## orthorhombic Cs₂BaSrAsSb (space group Pmm2)
r2SCAN results
theoretical VBM–CBM gap: 1.35 eV